Calculated properties

- BiSbSTe2 (R3m), sheet, 1 layer: LDA+SOC (remark: doubtful) electron affinity χ 4.86 eV
- MgScAlO4 (R3m), (11-20) surface, 4.9 Å film: DFT (r2SCAN) electron affinity χ 1.67 eV
- InSb2ScTe6, neutral In_{Sb} defect (site 1 of 2) in a sheet, supercell of 20 atoms: DFT (PBEsol) (remark: doubtful) electron affinity χ 4.80 eV
- ordered Hf0.5Ti0.5O2(100) slab (Pmn2_1), d_slab = 5.8 Å: DFT (PBEsol) electron affinity χ 3.52 eV
- AsGaInP(010) slab (Cm), d_slab = 4.1 Å: DFT (PBEsol) electron affinity χ 3.68 eV
- GaInSe3 (R3m), two-dimensional crystal, 1-layer: DFT (LDA) (remark: doubtful) electron affinity χ 6.01 eV
- CsSc3Au2Te6 (C2/m), (110) surface, 8.0 Å film: DFT (LDA) electron affinity χ 4.37 eV
- orthorhombic barium dibromide(001) slab (Pnma), d_slab = 9.9 Å: PBE0@PBE electron affinity χ 1.37 eV
- MoSeTe (P3m1), two-dimensional crystal, 2-layer: rev-vdW-DF2 (remark: doubtful) electron affinity χ 4.96 eV
- tantalum(V) oxide (Ta2O5) (Cmmm), (010) surface, d_slab = 19.5 Å: PBE0@PBE electron affinity χ 3.77 eV [experiment: Ta2O5 (phase not stated): electron affinity 3.3 eV]
- behierite (BO4Ta), (110) surface, d_slab = 6.6 Å: DFT (PBEsol) electron affinity χ 4.65 eV
- galena (lead sulphide) (Fm-3m), (001) surface, d_slab = 8.8 Å: DFT (LDA) electron affinity χ 3.67 eV [experiment: PbS (Fm-3m): electron affinity 4.6 eV (300 K)]